Simulation summary

gallium(III) antimonide (F-43m), Sb-site O at the 90° Ga-core Shockley partial, Burgers vector 1/6⟨112⟩, line along ⟨110⟩, glide plane (111), core structure: glide set, with the double-period reconstruction, one defect per 17.3 Å of line | r²SCAN | distance between oxygen and its closest atom in the bulk, charge -1 1.96 Å | q_Löwdin(O), bulk, defect charge -1 -0.68 e
carborundum (P6_3mc), O_i at the Si-terminated core of the 30° Shockley partial of a basal-plane dislocation, 4H polytype, Burgers vector 1/3⟨1-100⟩, line along ⟨11-20⟩, glide plane (0001), core structure: glide set, with its core atoms paired along the line, one defect per 12.3 Å of line | r²SCAN | distance between oxygen and its closest atom in the bulk, charge 0 1.41 Å | q_Löwdin(O), bulk, defect charge 0 -0.57 e | relaxation volume in the bulk, charge state 0 10.0 Å3
zinc monosulfide (F-43m), O replacing S at a full screw dislocation, Burgers vector 1/2⟨110⟩, line along ⟨110⟩, core structure: shuffle set, in the middle of a six-membered ring, one defect per 15.2 Å of line | r²SCAN | distance between oxygen and its closest atom in the bulk, charge 0 2.05 Å | q_Löwdin(O), bulk, defect charge 0 -1.24 e | relaxation volume in the bulk, charge state 0 -19.0 Å3
columbium (Im-3m), interstitial oxygen atom at the 71° 1/2⟨111⟩ dislocation (mixed character), b = 1/2⟨111⟩, ξ ∥ ⟨111⟩, (110) glide plane, defect repeated periodically every 8.5 Å along the line | PBEsol | bulk value of the shortest O bond length 2.03 Å | Löwdin partial charge of O in bulk material -0.52 e